DFT results

1. AlAs2BiGa3P (space group Pm): GFN1-xTB (tight binding) Debye temperature derived from elastic moduli 233.8 K